Calculated properties

Si dangling-bond defect with one Si-O and two Si-Si back bonds near the interface between the HfO2/SiO2 gate dielectric and Si(001) (model 2), 0.5 Å into the Si from interface 1, the upper (001) face of Si against SiO2, total charge 0, reaction: Si• + H2 → Si-H + H by HSE06 (remark: one path at one site in one model; the released atom ends up bonded, not free; this method missed its lab check) -> energy of the initial state with respect to the neutral dangling bond plus free H2 -0.01 eV, ETS relative to neutral DB + H2(g) 0.86 eV, energy change from the isolated neutral dangling bond and gaseous H2 to the final state -1.02 eV, ΔE(∞), reactants and products each at infinite separation 0.89 eV
SiO2 on Si(110), Si dangling bond (backed by three Si, a centre of the Pb family) near the interface, 0.9 Å into the Si from interface 1, total charge 0, reaction: Si• + H2 → Si-H + H by r²SCAN+rVV10 (remark: one path at one site in one model; the released atom ends up bonded, not free; the same calculation in HSE06 missed its lab check) -> energy of the initial state with respect to the neutral dangling bond plus free H2 0.15 eV, ETS relative to neutral DB + H2(g) 1.11 eV, energy change from the isolated neutral dangling bond and gaseous H2 to the final state 0.25 eV, ΔE(∞), reactants and products each at infinite separation 1.19 eV
SiO2 on Si0.75Ge0.25(110) coherently strained to Si, Si dangling bond (backed by three Si, a centre of the Pb family) near the interface, 0.7 Å into the Si0.75Ge0.25 from interface 2, total charge 0, reaction: Si• + H2 → Si-H + H by r²SCAN+rVV10 (remark: one path at one site in one model; the released atom ends up bonded, not free; the same calculation in HSE06 missed its lab check) -> energy of the initial state with respect to the neutral dangling bond plus free H2 0.37 eV, ETS relative to neutral DB + H2(g) 1.38 eV, energy change from the isolated neutral dangling bond and gaseous H2 to the final state 0.78 eV, ΔE(∞), reactants and products each at infinite separation 1.27 eV
a C dangling bond (backed by three Si) near the interface of SiO2 on the polar faces of 4H-SiC, 0.8 Å into the 4H-SiC from interface 2, the C face, (000-1), of 4H-SiC against SiO2, total charge 0, reaction: C• + H2 → C-H + H by LC-ωPBE (remark: one path at one site in one model; the same calculation in HSE06 missed its lab check) -> energy of the initial state with respect to the neutral dangling bond plus free H2 0.44 eV, ETS relative to neutral DB + H2(g) 0.64 eV, ΔE(∞), reactants and products each at infinite separation -0.02 eV